Calculations on LaErO3 (space group Pnma) (at 300 K) with r2SCAN yield a lattice thermal conductivity along the a axis of 2.3 W/m·K, a κ_L along b of 2.3 W/m·K and a lattice thermal conductivity along [001] of 2.2 W/m·K.
Calculations on BeMgTe2 (space group Pmn2_1) (T = 300 K) with r2SCAN+rVV10 yield a κ_L of 14 W/m·K, a k_L (no isotope scattering) of 15 W/m·K, a lattice thermal conductivity κ_L for 100 nm grains of 6.5 W/m·K, a phonon thermal diffusivity of 10 mm²/s, a C_V/V of 1.35 MJ/(m³ K) and a C_v-weighted anharmonic phonon linewidth as % of frequency of 0.63.
Calculations on GaMn (space group R-3m) (T = 600 K) with r2SCAN (remark: metallic, and in good metals electrons carry most of the heat; the lattice part leaves out scattering by electrons, so may be too high) yield a lattice thermal conductivity along the a axis of 0.96 W/m·K, a κ_L along b of 0.96 W/m·K and a lattice thermal conductivity along [001] of 1.0 W/m·K.
Calculations on grattarolaite (Fe3O7P) (T = 600 K) with r2SCAN+U yield a κ_L of 2.1 W/m·K, a k_L (no isotope scattering) of 2.1 W/m·K, a lattice thermal conductivity κ_L for 100 nm grains of 1.9 W/m·K, a phonon thermal diffusivity of 0.67 mm²/s, a C_V/V of 3.18 MJ/(m³ K) and a C_v-weighted anharmonic phonon linewidth as % of frequency of 7.2.
With r2SCAN, we obtain for AlO5TiY (space group Pbam) (T = 300 K) a κ_L of 7.2 W/m·K, a k_L (no isotope scattering) of 7.2 W/m·K, a lattice thermal conductivity κ_L for 100 nm grains of 5.0 W/m·K, a phonon thermal diffusivity of 2.6 mm²/s, a C_V/V of 2.72 MJ/(m³ K) and a C_v-weighted anharmonic phonon linewidth as % of frequency of 1.6.
Calculations on orthorhombic AlB14Mg (T = 300 K) with r2SCAN (remark: metallic, and in good metals electrons carry most of the heat; the lattice part leaves out scattering by electrons, so may be too high) yield a lattice thermal conductivity along the a axis of 16 W/m·K, a κ_L along b of 7.7 W/m·K and a lattice thermal conductivity along [001] of 12 W/m·K.
With r2SCAN+rVV10, we obtain for CuLa3Se7Sn (space group P6_3) (T = 600 K) a κ_L of 0.72 W/m·K, a k_L (no isotope scattering) of 0.72 W/m·K, a lattice thermal conductivity κ_L for 100 nm grains of 0.61 W/m·K, a phonon thermal diffusivity of 0.46 mm²/s, a C_V/V of 1.57 MJ/(m³ K) and a C_v-weighted anharmonic phonon linewidth as % of frequency of 4.8.
With r2SCAN+rVV10, we obtain for GaSe2 (space group P1) (T = 600 K) a lattice thermal conductivity along the a axis of 2.9 W/m·K, a κ_L along b of 1.2 W/m·K and a lattice thermal conductivity along [001] of 1.5 W/m·K.